First-principles data

formula, space group, functional, remark, net magnetization [μ_B/atom]
L21 Rh₂ZrSn, -, DFT-PBE, -, 0.00
KRhSeS, P3m1, DFT-PBE, -, 0.00
KNa(NO₂)₂, "C2/m, #12", DFT (r2SCAN), -, 0.00
TlAlO2, R32, hybrid DFT (HSE06), -, 0.00
CsNaTl₂Cl₆, "R3, #146", r2SCAN+rVV10, -, 0.00
AgPb4Te4I, I4/m, r2SCAN+rVV10, -, 0.00
La6TlPb, Fm-3m, DFT (r2SCAN), -, 0.23
LuPt, "Pm3̄m, #221", DFT-PBEsol, -, 0.00
Li₂MgZn, "Fm3̄m, #225", DFT (r2SCAN), -, 0.00
KCdAs, "P4/nmm, #129", r2SCAN+rVV10, -, 0.00
YCuO₃, "P6₃/mmc, #194", r2SCAN+rVV10, -, 0.00
Li₂LaPd, "Cmcm, #63", DFT (r2SCAN), -, 0.00
Rb₂Hg₃S₄, "Ibam, #72", r2SCAN+rVV10, -, 0.00
RbZn₂Cl₅, "P31m, #157", DFT (r2SCAN), -, 0.00
BaSrPt₂, "P6̄m2, #187", r2SCAN+rVV10, -, 0.00
MgGa2Te4, P-42m, r2SCAN+rVV10, -, 0.00
K₂Au, "Cmcm, #63", DFT (r2SCAN), -, 0.00
GaAlSe₃, "Cmc2₁, #36", DFT (r2SCAN), -, 0.00
LiSbO₃, "R3c, #161", DFT (r2SCAN), -, 0.00
La₂YbRu₂, "Cmmm, #65", DFT-PBE, -, 0.00
RbPo₂, "I4/mmm, #139", r2SCAN+rVV10, -, 0.00
scheelite-type YAsO₄, "I4₁/a, #88", hybrid DFT (HSE06), -, 0.00
CaAl₂S₄, "I4̄, #82", r2SCAN+rVV10, -, 0.00
perovskite PrScO₃, -, DFT (LDA), 4f moments left out, 0.00
CdCrO4, I41/amd, DFT (r2SCAN), -, 0.00
Ra₂SrF₆, "P3̄m1, #164", hybrid DFT (HSE06), -, 0.00
YTa2H6, I4/mmm, DFT-PBEsol, -, 0.00
CaOs₃B₂, "P6/mmm, #191", DFT (r2SCAN), -, 0.00
Ti₃O, "P3̄1c, #163", r2SCAN+rVV10, -, 0.00
ZrCl, "P3̄m1, #164", optB86b-vdW, -, 0.00
La₂ZnSi₃O₁₀, "P1̄, #2", DFT (r2SCAN), -, 0.00
PdTeS, "Pca2₁, #29", DFT (r2SCAN), -, 0.00